Calculated properties

Al2Ga2In3Sb7 (Cm, no. 8), neutral vacancy on the Sb sublattice (site 5 of 7), 42-atom cell, from the pure elements | PET-OMat-S (machine-learned potential) | defect formation enthalpy ΔHf 2.0 eV
PtFe8Ti3 (P3m1, no. 156), neutral vacancy on the Ti sublattice (next to 12 Fe, 3 Pt and 1 Ti), 36-atom cell, from the pure elements | r2SCAN (remark: doubtful) | defect formation enthalpy ΔHf 3.5 eV
Sn2Ge6Se7Te (Pm), neutral Ge-on-Sn antisite (site 1 of 2), 32-atom cell, from the pure elements | PET-OMat-S (machine-learned potential) (remark: doubtful: it includes the strain energy of another functional's geometry) | defect formation enthalpy ΔHf 0.3 eV
AlGa6N7 (Cm, no. 8), neutral vacancy on the N sublattice (site 3 of 7), 28-atom cell, from the pure elements | SevenNet-l3i5 (machine-learned potential) | defect formation enthalpy ΔHf 4.9 eV
Zr3Ta2WC6 (P1), neutral C interstitial, 36-atom cell, from the pure elements | PBEsol | defect formation enthalpy ΔHf 4.3 eV
Cs2LiPO4 (Cmc21), neutral Cs vacancy (7-fold site), 32-atom cell, from the pure elements | r2SCAN+rVV10 (remark: doubtful: it includes the strain energy of another functional's geometry) | defect formation enthalpy ΔHf 4.9 eV
Ag3Rb2FrSb2 (R-3m, no. 166), neutral Sb on the Ag site, 32-atom cell, from the pure elements | r2SCAN+rVV10 (remark: doubtful) | defect formation enthalpy ΔHf 0.8 eV
MoTi4C4N (R-3m, no. 166), neutral native N interstitial, 40-atom cell, from the pure elements | HSE06 (remark: doubtful: it includes the strain energy of another functional's geometry) | defect formation enthalpy ΔHf 3.9 eV
Al3Ag7Ca2 (P2/m, no. 10), neutral Ag on the Al site (next to 7 Ag and 1 Al), 24-atom cell, from the pure elements | PBEsol | defect formation enthalpy ΔHf 0.5 eV
IrCs3F6 (C2/m, no. 12), neutral O interstitial, 30-atom cell, from the pure elements | r2SCAN+D3(BJ)-ATM (remark: doubtful: it includes the strain energy of another functional's geometry) | defect formation enthalpy ΔHf -0.6 eV
CuNi4Y2P3 (P-4m2, no. 115), neutral Cu on the Ni site (site 3 of 3), 40-atom cell, from the pure elements | r2SCAN | defect formation enthalpy ΔHf 0.7 eV
SbTeI (C2/m), neutral Sb-on-I antisite, 36-atom cell, from the pure elements | r2SCAN+D3(BJ) | defect formation enthalpy ΔHf 2.5 eV
AlGa4In3Sb8 (Cm, no. 8), neutral vacancy on the Ga sublattice (site 1 of 4), 48-atom cell, from the pure elements | r2SCAN | defect formation enthalpy ΔHf 2.5 eV
V3W (P4/mmm), neutral V-on-W antisite, 32-atom cell, W-rich | r2SCAN+SOC | defect formation enthalpy ΔHf 0.2 eV
ZnRhSb (F-43m, no. 216), neutral vacancy on the Rh sublattice, 24-atom cell, from the pure elements | optB88-vdW (remark: doubtful: it includes the strain energy of another functional's geometry) | defect formation enthalpy ΔHf 0.6 eV
TlCs2Cl5 (I4mm, no. 107), neutral vacancy on the Tl sublattice, 32-atom cell, from the pure elements | r2SCAN | defect formation enthalpy ΔHf 4.4 eV
AlGa4As2Sb3 (Cm, no. 8), neutral vacancy on the Sb sublattice (next to 4 Ga), 30-atom cell, from the pure elements | PET-MAD-S 1.6 (machine-learned potential) | defect formation enthalpy ΔHf 3.1 eV
Ta2W3 (R-3m), neutral W vacancy (next to 4 Ta and 4 W), 35-atom cell, Ta-rich | LDA (remark: doubtful: it includes the strain energy of another functional's geometry) | defect formation enthalpy ΔHf 4.4 eV
Al2Ag2La (P4/nmm, no. 129), neutral vacancy on the Ag sublattice (5-fold site), 40-atom cell, from the pure elements | MACE-MPA-0 (machine-learned potential) | defect formation enthalpy ΔHf 0.9 eV
In4NP3 (P3m1), neutral P vacancy (site 3 of 3), 32-atom cell, from the pure elements | PET-OMAD-S+D3(BJ) (machine-learned potential) | defect formation enthalpy ΔHf 1.7 eV
CoRuSc4 (I422, no. 97), neutral Sc on the Co site, 24-atom cell, from the pure elements | r2SCAN+rVV10 | defect formation enthalpy ΔHf 1.6 eV
RhPd3 (Pm-3m), neutral H interstitial, 32-atom cell, Pd-rich | PBEsol | defect formation enthalpy ΔHf -0.2 eV
Zn3Pd2Sr2 (C2/m, no. 12), neutral B interstitial, 28-atom cell, from the pure elements | PBEsol | defect formation enthalpy ΔHf 1.6 eV
AlMg6O8 (Fm-3m, no. 225), neutral vacancy on the O sublattice (5-fold site), 60-atom cell, from the pure elements | AM05 (remark: doubtful: it includes the strain energy of another functional's geometry) | defect formation enthalpy ΔHf 0.7 eV